Calculated properties

We ran scalar-relativistic PBE0 on the Rh–Ta pair (neutral atoms, isolated) (zero of energy at infinitely separated atoms, lowest electronic state obtained) (remark: not checked against measurements; lacks spin-orbit coupling, which matters here) and found that its pair potential V(r) at r = 1.1 Å is 131.0 eV, its pair potential V(r) at r = 1.2 Å is 78.00 eV, its pair potential V(r) at r = 1.3 Å is 45.10 eV, its pair potential V(r) at r = 1.4 Å is 24.77 eV, its pair potential V(r) at r = 1.5 Å is 12.31 eV and its pair potential V(r) at r = 1.6 Å is 4.787 eV.
We ran scalar-relativistic ωB97M-V on the Ar–Sn pair (neutral atoms, isolated) (zero of energy at infinitely separated atoms, lowest electronic state obtained) (remark: not checked against measurements) and found that its pair potential V(r) at r = 1.2 Å is 72.12 eV, its pair potential V(r) at r = 1.3 Å is 50.00 eV, its pair potential V(r) at r = 1.4 Å is 34.53 eV, its pair potential V(r) at r = 1.5 Å is 23.76 eV, its pair potential V(r) at r = 1.6 Å is 16.33 eV and its pair potential V(r) at r = 1.8 Å is 7.718 eV.
We ran scalar-relativistic Hartree-Fock on the Hg–Bi pair (neutral atoms, isolated) (zero of energy at infinitely separated atoms, lowest electronic state obtained) (remark: not checked against measurements) and found that its pair potential V(r) at r = 0.45 Å is 8531.7 eV, its pair potential V(r) at r = 0.5 Å is 5980.6 eV, its pair potential V(r) at r = 0.6 Å is 3206.0 eV, its pair potential V(r) at r = 0.7 Å is 1847.7 eV, its pair potential V(r) at r = 0.8 Å is 1105.8 eV and its pair potential V(r) at r = 0.9 Å is 684.4 eV.
When the Ar–Pt pair (neutral atoms, isolated) (zero of energy at infinitely separated atoms, lowest electronic state obtained) is calculated with scalar-relativistic ωB97M-V (remark: not checked against measurements; lacks spin-orbit coupling, which matters here), the pair potential V(r) at r = 1.6 Å is 8.956 eV, the pair potential V(r) at r = 1.8 Å is 3.026 eV, the pair potential V(r) at r = 2 Å is 0.842 eV, the pair potential V(r) at r = 2.2 Å is 0.169 eV, the pair potential V(r) at r = 2.4 Å is 0.039 eV and the pair potential V(r) at r = 2.6 Å is 0.069 eV.
We ran scalar-relativistic MP2 on the Ge–Rh pair (neutral atoms, isolated) (zero of energy at infinitely separated atoms, lowest electronic state obtained) (remark: not checked against measurements; far from CCSD(T), as second order isn't enough) and found that its pair potential V(r) at r = 1.5 Å is 8.820 eV, its pair potential V(r) at r = 1.6 Å is 2.962 eV, its pair potential V(r) at r = 1.8 Å is -2.999 eV and its pair potential V(r) at r = 2 Å is -5.221 eV.
We ran scalar-relativistic ωB97M-V on the Zr–Ru pair (neutral atoms, isolated) (zero of energy at infinitely separated atoms, lowest electronic state obtained) (remark: not checked against measurements) and found that its pair potential V(r) at r = 0.3 Å is 10506.9 eV, its pair potential V(r) at r = 0.35 Å is 7142.1 eV, its pair potential V(r) at r = 0.4 Å is 5069.3 eV, its pair potential V(r) at r = 0.45 Å is 3553.8 eV, its pair potential V(r) at r = 0.5 Å is 2557.5 eV and its pair potential V(r) at r = 0.6 Å is 1438.2 eV.
We ran scalar-relativistic CCSD(T) on the H–Pd pair (neutral atoms, isolated) (zero of energy at infinitely separated atoms, lowest electronic state obtained) (remark: not checked against measurements) and found that its pair potential V(r) at r = 0.25 Å is 602.9 eV, its pair potential V(r) at r = 0.3 Å is 412.9 eV, its pair potential V(r) at r = 0.35 Å is 289.0 eV, its pair potential V(r) at r = 0.4 Å is 204.4 eV, its pair potential V(r) at r = 0.45 Å is 145.8 eV and its pair potential V(r) at r = 0.5 Å is 105.0 eV.
We ran scalar-relativistic MP2 on the Rh–Au pair (neutral atoms, isolated) (zero of energy at infinitely separated atoms, lowest electronic state obtained) (remark: not checked against measurements) and found that its pair potential V(r) at r = 0.4 Å is 7992.5 eV, its pair potential V(r) at r = 1 Å is 269.2 eV, its pair potential V(r) at r = 1.1 Å is 169.4 eV, its pair potential V(r) at r = 1.2 Å is 108.3 eV, its pair potential V(r) at r = 1.3 Å is 69.19 eV and its pair potential V(r) at r = 1.4 Å is 43.97 eV.
We ran scalar-relativistic PBE0 on the Ir–Au pair (neutral atoms, isolated) (zero of energy at infinitely separated atoms, lowest electronic state obtained) (remark: not checked against measurements) and found that its pair potential V(r) at r = 1 Å is 331.9 eV and its pair potential V(r) at r = 1.1 Å is 206.3 eV.
We ran scalar-relativistic ωB97M-V on the C–Zn pair (neutral atoms, isolated) (zero of energy at infinitely separated atoms, lowest electronic state obtained) (remark: not checked against measurements) and found that its pair potential V(r) at r = 0.125 Å is 8705.6 eV, its pair potential V(r) at r = 0.15 Å is 6294.8 eV, its pair potential V(r) at r = 0.2 Å is 3566.7 eV, its pair potential V(r) at r = 0.25 Å is 2202.2 eV, its pair potential V(r) at r = 0.3 Å is 1461.4 eV and its pair potential V(r) at r = 0.35 Å is 1023.2 eV.
We ran scalar-relativistic MP2 on the Cl–W pair (neutral atoms, isolated) (zero of energy at infinitely separated atoms, lowest electronic state obtained) (remark: not checked against measurements; lacks spin-orbit coupling, which matters here) and found that its pair potential V(r) at r = 1 Å is 129.5 eV, its pair potential V(r) at r = 1.1 Å is 82.37 eV, its pair potential V(r) at r = 1.2 Å is 52.01 eV, its pair potential V(r) at r = 1.3 Å is 32.19 eV, its pair potential V(r) at r = 1.4 Å is 19.35 eV and its pair potential V(r) at r = 1.5 Å is 10.83 eV.
When the K–Os pair (neutral atoms, isolated) (zero of energy at infinitely separated atoms, lowest electronic state obtained) is calculated with scalar-relativistic CCSD(T) (remark: not checked against measurements), the pair potential V(r) at r = 0.5 Å is 1934.3 eV, the pair potential V(r) at r = 0.6 Å is 1073.1 eV, the pair potential V(r) at r = 0.7 Å is 629.2 eV, the pair potential V(r) at r = 0.8 Å is 374.5 eV and the pair potential V(r) at r = 0.9 Å is 227.3 eV.
We ran scalar-relativistic ωB97M-V on the Ti–Mo pair (neutral atoms, isolated) (zero of energy at infinitely separated atoms, lowest electronic state obtained) (remark: not checked against measurements) and found that its pair potential V(r) at r = 1.2 Å is 34.68 eV, its pair potential V(r) at r = 1.3 Å is 19.02 eV, its pair potential V(r) at r = 1.4 Å is 9.557 eV, its pair potential V(r) at r = 1.5 Å is 4.192 eV, its pair potential V(r) at r = 1.6 Å is 1.358 eV and its pair potential V(r) at r = 1.8 Å is -0.889 eV.
When the O–Si pair (neutral atoms, isolated) (zero of energy at infinitely separated atoms, lowest electronic state obtained) is calculated with scalar-relativistic Hartree-Fock (remark: not checked against measurements), the pair potential V(r) at r = 0.35 Å is 790.8 eV, the pair potential V(r) at r = 0.4 Å is 557.4 eV, the pair potential V(r) at r = 0.45 Å is 403.9 eV, the pair potential V(r) at r = 0.5 Å is 300.8 eV, the pair potential V(r) at r = 0.6 Å is 180.0 eV and the pair potential V(r) at r = 0.7 Å is 116.4 eV.
When an isolated pair of neutral Ne and La atoms (lowest electronic state found, relative to the separate atoms) is calculated with scalar-relativistic r²SCAN (remark: not checked against measurements; r2SCAN's free La atom has a configuration that isn't the lowest in CCSD(T)), the pair potential V(r) at r = 2.6 Å is 0.204 eV, the pair potential V(r) at r = 2.8 Å is 0.108 eV and the pair potential V(r) at r = 3 Å is 0.062 eV.
We ran scalar-relativistic CCSD(T) on the H–As pair (neutral atoms, isolated) (zero of energy at infinitely separated atoms, lowest electronic state obtained) (remark: not checked against measurements) and found that its pair potential V(r) at r = 0.05 Å is 6442.9 eV, its pair potential V(r) at r = 0.07 Å is 4042.9 eV, its pair potential V(r) at r = 0.1 Å is 2376.0 eV, its pair potential V(r) at r = 0.125 Å is 1662.4 eV, its pair potential V(r) at r = 0.15 Å is 1215.1 eV and its pair potential V(r) at r = 0.2 Å is 699.2 eV.